Simulation summary

DFT-r2SCAN predicts that MnHfF8 in P42/mmc has a first-stage gravimetric F2 release capacity of 4.9 %. DFT-r2SCAN predicts that ZrSnF8 (zirconium tin fluoride) in P42/m, No. 84 has a first-stage gravimetric F2 release capacity of 5.2 %. r2SCAN+U predicts that MgCrF5 (magnesium chromium fluoride) in C2/c, No. 15 has a first-stage gravimetric F2 release capacity of 33.3 %. DFT-r2SCAN gives Al3Sn2F17 (aluminum tin fluoride) in Cm, No. 8 a first-stage gravimetric F2 release capacity of 5.9 %. r2SCAN+U predicts that MnAlF7 (manganese aluminum fluoride) in P21/c, No. 14 has a first-stage gravimetric F2 release capacity of 8.8 %.